Computed values

With r2SCAN-D4/SMD//B3LYP-D4, we obtain for the aqueous reaction with reactants H$_2$O$_2$ and Ge(OH)$_3$(SnH$_3$) and products H$_2$O and Ge(OH)$_3$(OSnH$_3$) (undissociated molecules at 1 mol/L in pure water, no explicit solvent) (remark: checked against only a few measurements) a Gibbs energy of reaction at 25 °C of -350.5 kJ/mol.
Calculations on the aqueous reaction H2O + [GeF6]²⁻ → HF + [GeF5(OH)]²⁻ (undissociated molecules at 1 mol/L in pure water, no explicit solvent) with ωB97M-V/SMD//B3LYP-D4 (remark: checked against only a few measurements; the continuum hydrates HF too weakly; continuum solvation is poor at so high a charge) yield a Gibbs energy of reaction at 25 °C of 54.4 kJ/mol and an electronic energy of reaction of 63.3 kJ/mol.
With DLPNO-CCSD(T)/CBS//B3LYP-D4 plus ωB97M-V/SMD solvation, we obtain for the aqueous reaction H2O + H16Si10 (SMILES [SiH2]1[SiH]2[SiH2][SiH]3[SiH2][SiH]1[SiH2][SiH]([SiH2]2)[SiH2]3) → H18OSi10 (SMILES O[SiH2][SiH]1[SiH2][SiH]2[SiH2][SiH2][SiH2][SiH]([SiH2]1)[SiH2]2) (undissociated molecules at 1 mol/L in pure water, no explicit solvent) (remark: checked against only a few measurements) a Gibbs energy of reaction at 25 °C of -21.5 kJ/mol.
Calculations on the aqueous reaction with reactants H$_2$O and SiH(OH)$_2$(SiH$_3$) and products SiH(OH)$_3$ and SiH$_4$ (undissociated molecules at 1 mol/L in pure water, no explicit solvent) with ωB97M-V/C-PCM//B3LYP-D4 (remark: checked against only a few measurements) yield a Gibbs energy of reaction at 25 °C of -136.5 kJ/mol.
With r2SCAN-D4/SMD//B3LYP-D4, we obtain for the aqueous reaction with reactants H$_2$O$_2$ and SiHF$_2$(OH) and products H$_2$O and SiF$_2$(OH)$_2$ (undissociated molecules at 1 mol/L in pure water, no explicit solvent) (remark: checked against only a few measurements) a Gibbs energy of reaction at 25 °C of -443.0 kJ/mol.
Calculations on the aqueous reaction with reactants H$_2$O and GeF(OH)$_2$(SiH$_3$) and products GeF(OH)$_3$ and SiH$_4$ (undissociated molecules at 1 mol/L in pure water, no explicit solvent) with ωB97M-V/SMD//B3LYP-D4 (remark: checked against only a few measurements) yield a Gibbs energy of reaction at 25 °C of -21.8 kJ/mol and an electronic energy of reaction of -3.1 kJ/mol.
Calculations on the aqueous reaction with reactants H$_2$O and Si(OH)$_2$(OSiH$_3$)(CH$_2$SiH$_3$) and products SiH$_3$(OH) and Si(OH)$_3$(CH$_2$SiH$_3$) (undissociated molecules at 1 mol/L in pure water, no explicit solvent) with r2SCAN-D4/SMD//B3LYP-D4 (remark: checked against only a few measurements) yield a Gibbs energy of reaction at 25 °C of 5.8 kJ/mol.
With ωB97M-V/C-PCM//B3LYP-D4, we obtain for the aqueous reaction with reactants H$_2$O$_2$ and GeH$_2$(OH)(SiH$_3$) and products H$_2$O and GeH(OH)$_2$(SiH$_3$) (undissociated molecules at 1 mol/L in pure water, no explicit solvent) (remark: checked against only a few measurements) a Gibbs energy of reaction at 25 °C of -369.8 kJ/mol.
With ωB97M-V/SMD//B3LYP-D4, we obtain for the aqueous reaction with reactants SiHF$_2$(SiH$_3$) and H$_2$O$_2$ and products H$_2$O and SiF$_2$(OH)(SiH$_3$) (undissociated molecules at 1 mol/L in pure water, no explicit solvent) (remark: checked against only a few measurements) a Gibbs energy of reaction at 25 °C of -455.0 kJ/mol and an electronic energy of reaction of -470.7 kJ/mol.
With PBE0-D3(BJ)/SMD//B3LYP-D4, we obtain for the aqueous reaction with reactants CH$_3$C(O)OOH and SiH$_2$(OH)(PH$_2$) and products CH$_3$COOH and SiH$_2$(OH)(OPH$_2$) (undissociated molecules at 1 mol/L in pure water, no explicit solvent) (remark: checked against only a few measurements) a Gibbs energy of reaction at 25 °C of -377.8 kJ/mol.
Calculations on the aqueous reaction with reactants HF and GeH$_2$F(GeH$_3$) and products GeH$_2$F$_2$ and GeH$_4$ (undissociated molecules at 1 mol/L in pure water, no explicit solvent) with LC-ωPBE-D3(BJ)/SMD//B3LYP-D4 (remark: checked against only a few measurements; the continuum hydrates HF too weakly) yield a Gibbs energy of reaction at 25 °C of -36.9 kJ/mol.
With LC-ωPBE-D3(BJ)/SMD//B3LYP-D4, we obtain for the reaction of H$_3$PO$_4$ with Hf(OH)$_3$(OHfF(OH)$_2$) in aqueous solution to form P(O)(OH)$_2$(OHfF(OH)$_2$) and Hf(OH)$_4$ (undissociated molecules at 1 mol/L in pure water, no explicit solvent) (remark: checked against only a few measurements) a Gibbs energy of reaction at 25 °C of -17.9 kJ/mol.